Simulation summary

Compound; Symmetry; Functional; Result
tetragonal Sr2Ag5Ga2 intermetallic; P4/mmm; r²SCAN; "interband ε_2 at 3 eV 6.9; interband ε_2 at 5 eV 3.6"
rhombohedral lanthanum nickel telluride La2NiTe; R-3m; r2SCAN+rVV10; "interband ε_2 at 3 eV 12; interband ε_2 at 5 eV 7.7"
orthorhombic MnNi3 intermetallic; Pmmm; r²SCAN; "interband ε_2 at 3 eV 14; interband ε_2 at 5 eV 7.2"
V4NiAuC2; P-6m2; r²SCAN; "interband ε_2 at 3 eV 16; interband ε_2 at 5 eV 9.5"
Cu9Ag; Pmmm; r²SCAN; "interband ε_2 at 0.5 eV 22; interband ε_2 at 0.75 eV 4.6; interband ε_2 at 1 eV 1.8; interband ε_2 at 1.25 eV 0.92; interband ε_2 at 1.5 eV 0.64; interband ε_2 at 2 eV 7.3"
tetragonal iron nickel gallium nitride Fe2NiGaN; P4/mmm; r²SCAN; "interband ε_2 at 0.5 eV 23; interband ε_2 at 0.75 eV 21; interband ε_2 at 1 eV 24; interband ε_2 at 1.25 eV 22; interband ε_2 at 1.5 eV 22; interband ε_2 at 2 eV 22"
orthorhombic Sc5PdPt2 intermetallic; Pbam; r²SCAN; "interband ε_2 at 3 eV 9.8; interband ε_2 at 5 eV 9.3"
NbSe5; Cmcm; r2SCAN+rVV10; "interband ε_2 at 3 eV 5.9; interband ε_2 at 5 eV 10"